[MACE-MPA-0 (machine-learned potential)] PtPd₅ (C2/m) (remark: without LO-TO splitting): ω_max(Γ) = 207 cm^-1
[HISS+SOC] Ta₄IrCu₃ (Pmmm), uniaxial strain ∥ [010]: +1.5%: computed energy gap = 0.00 eV